First-principles data

formula & space group & method & mass density [g/cm^3] & ⟨d$_{NN}$⟩ [Å] & lattice parameter a [Å] & c [Å] & average distance from the Ni site to its 14 nearest neighbors [Å] \\
\hline
MnNiGa & I4mm, tetragonal & PBEsol & 8.552 & 2.486 & 2.688 & 9.857 & 2.665 \\